6H-SiC [P63mc] (+2% biaxial strain in the (0001) plane) was studied in MACE-MPA-0 (machine-learned potential), where its strain-induced change in total energy equals 14.72 meV per atom and its mean in-plane stress σ<sub>∥</sub> (positive = tensile) equals 10.81 GPa.

RhCuAl<sub>4</sub> [I422, No. 97] (+2% [001] uniaxial strain) was studied in DFT-PBEsol (remark: doubtful), where its strain-induced change in total energy equals 3.156 meV per atom.

InAl<sub>2</sub>P<sub>3</sub> [Pmm2, No. 25] ((010) in-plane biaxial strain of -1.2%) was studied in DFT-PBE, where its strain-induced change in total energy equals 3.152 meV per atom and its mean in-plane stress σ<sub>∥</sub> (positive = tensile) equals -1.855 GPa.

Cd<sub>2</sub>Zn<sub>6</sub>S<sub>7</sub>Se [P3m1, No. 156] ((0001) in-plane biaxial strain of -0.8%) was studied in PET-OMAD-S (machine-learned potential), where its strain-induced change in total energy equals 1.065 meV per atom and its mean in-plane stress σ<sub>∥</sub> (positive = tensile) equals -1.040 GPa.

Na6PBi [P-6m2] (+2.25% biaxial strain in the (0001) plane) was studied in WC, where its strain-induced change in total energy equals 4.630 meV per atom and its mean in-plane stress σ<sub>∥</sub> (positive = tensile) equals 1.147 GPa.

La<sub>2</sub>Co<sub>3</sub>Cu<sub>3</sub> [Pmmm, No. 47] ((001) in-plane biaxial strain of -1.2%) was studied in PET-OMat-S (machine-learned potential), where its strain-induced change in total energy equals 1.948 meV per atom and its mean in-plane stress σ<sub>∥</sub> (positive = tensile) equals -1.662 GPa.

W<sub>2</sub>SSe<sub>3</sub> [P3m1, No. 156] ((0001) in-plane biaxial strain of +1.5%) was studied in DFT (LDA), where its strain-induced change in total energy equals 6.967 meV per atom and its mean in-plane stress σ<sub>∥</sub> (positive = tensile) equals 3.848 GPa.

high-temperature tetragonal niobyl phosphate ((001) in-plane biaxial strain of -2%) was studied in PET-OMat-S (machine-learned potential), where its strain-induced change in total energy equals 8.942 meV per atom and its mean in-plane stress σ<sub>∥</sub> (positive = tensile) equals -5.578 GPa.

NiCu<sub>2</sub>Zn [P4/mmm, No. 123] (-0.8% [110] uniaxial strain) was studied in CHGNet 0.3.0 (machine-learned potential), where its strain-induced change in total energy equals 0.301 meV per atom and its uniaxial stress (tension positive) equals -1.071 GPa.

W3Ru [P2/m] (+3.6% shear strain between [010] and [100]) was studied in PET-OMat-S (machine-learned potential), where its strain-induced change in total energy equals 6.857 meV per atom and its shear stress τ equals 3.865 GPa.

NaLiCu<sub>2</sub>O<sub>4</sub> [P-1, No. 2] ((010) in-plane biaxial strain of +0.5%) was studied in MACE-MPA-0 (machine-learned potential), where its strain-induced change in total energy equals 0.205 meV per atom and its mean in-plane stress σ<sub>∥</sub> (positive = tensile) equals 0.583 GPa.

Within DFT-PBE, RbAu<sub>3</sub>S<sub>2</sub> [C2/m, No. 12] (-1.5% [010] uniaxial strain) is found to have a strain-induced change in total energy of 3.195 meV per atom and a uniaxial stress (tension positive) of -2.249 GPa.